First-principles data

Cd4S3Te [#160], As dopant on a S site (site 2 of 3), 1 in 12 by DFT-r2SCAN → a 4.257 Å, lattice parameter c 42.53 Å, ⟨dNN⟩ (dopant site, 4-fold coordination) 2.559 Å, lattice volume change on a per-atom basis 0.621 %